Calculated properties

## monoclinic zirconium dioxide, defect pair of an Y-on-Zr substitution and a H interstitial (Y(Zr)–Hᵢ), charge 0, C1 symmetry, local vibrational mode: the highest of 2, mainly a stretch of O-H
HSE06 at r2SCAN's lattice results
harmonic vibrational frequency: 3609 cm-1

## otherwise clean Si(001)-2×1, band of the Ge-H stretch of GeH bonded to Ge and two Si (one mode per cell) at the reacting site before the step Cl* + H* → HCl(g) (at the two atoms of one dimer (Ge-Cl and Ge-H)), 2.4 nm² cell
r2SCAN+rVV10 results
harmonic frequency: 2097 cm-1
anharmonic wavenumber estimated from a Morse potential: 2017 cm-1
harmonic frequency with H replaced by D: 1493 cm-1

## β-Si₃N₄(0001) with 6.0 NH₂/nm² and 6.0 NH/nm², band of the scissor of NH2 bonded to Si (6 modes per cell) at the reacting site before the step N-MoF5* + N2H4 → N-MoF4(NHNH2)* + HF (earlier: MoF6 binds at N-H and loses F as HF; one surface proton had also moved), 1.5 nm² per periodic cell
r2SCAN+rVV10 results
remark: such values missed their lab check in r2SCAN+rVV10
intensity-weighted centroid of the harmonic frequencies: 1550 cm-1
harmonic frequency with H replaced by D: 1158 cm-1

## gaseous MoFCl⁻, sextet, anion of: chlorofluoromolybdenum
ωB97X-D3(BJ) results
harm. freq. (mode 1/4, ascending): 79 cm-1
harm. freq. (mode 2/4, ascending): 81 cm-1
harm. freq. (mode 3/4, ascending): 284 cm-1
harm. freq. (mode 4/4, ascending): 474 cm-1

## gaseous AlCl2Br, name: bromodichloroaluminium
ωB97X-D3(BJ) results
harm. freq. (mode 1/6, ascending): 120 cm-1
harm. freq. (mode 2/6, ascending): 133 cm-1
harm. freq. (mode 3/6, ascending): 196 cm-1
harm. freq. (mode 4/6, ascending): 333 cm-1
harm. freq. (mode 5/6, ascending): 578 cm-1
harm. freq. (mode 6/6, ascending): 634 cm-1

## quartz (silica) (space group No. 154), defect pair of a C-on-O substitution and a K interstitial (C(O)–Kᵢ), charge 0, C1 symmetry, local vibrational mode: the highest of 2, in a phonon gap
PBEsol at r2SCAN's lattice results
remark: its lab check passed, but had no case like this
harmonic vibrational frequency: 971 cm-1

## 2H-tungsten diselenide, defect pair of a P-on-Se substitution and a Se vacancy defect (P(Se)–v(Se)), 2H polytype, at the measured lattice, charge 0, C3v symmetry, local vibrational mode: the 2nd highest of 2, 2-fold degenerate
GGA-PBEsol results
harmonic vibrational frequency: 367 cm-1

## zinc-blende GaAs (space group F-43m), interstitial H, charge +1, C3v symmetry, local vibrational mode: the highest of 2, mainly a stretch of As-H
HSE06 at r2SCAN's lattice results
remark: rough, as the stretch pulls hard on its neighbours
harmonic frequency calculated in the 64-atom host supercell with one k-point: 2153 cm-1

## gaseous AsFBr2⁺, doublet, cation of: dibromofluoroarsine
ωB97X-D3(BJ) results
harm. freq. (mode 1/6, ascending): 99 cm-1
harm. freq. (mode 2/6, ascending): 187 cm-1
harm. freq. (mode 3/6, ascending): 190 cm-1
harm. freq. (mode 4/6, ascending): 311 cm-1
harm. freq. (mode 5/6, ascending): 376 cm-1
harm. freq. (mode 6/6, ascending): 781 cm-1

## gaseous ClCN, name: cyanogen chloride
ωB97X-D3(BJ) results
harm. freq. (mode 1/4, ascending): 417 cm-1
harm. freq. (mode 2/4, ascending): 417 cm-1
harm. freq. (mode 3/4, ascending): 768 cm-1
harm. freq. (mode 4/4, ascending): 2372 cm-1

## clean GaN(0001)-2×2 with Ga adatoms, band of the O-H stretch of OH bonded to Ga (one mode per cell) at the reacting site after the step H2O(g) → OH* + H* (at an adatom and the nearest rest atom (bare Ga and bare Ga)), 1.0 nm² per periodic cell
GGA-PBEsol results
remark: the product may have lower forms
harmonic frequency: 3626 cm-1

## HfZrO4 (space group Pc), C on O's site next to interstitial H, polar orthorhombic phase, Hf and Zr in alternate (001) planes, charge -3, at a 4-fold site of O, C1 symmetry, local vibrational mode: the 2nd highest of 4
RPBE at r2SCAN's lattice results
remark: the structure may be metastable in r2SCAN
harmonic vibrational frequency: 1252 cm-1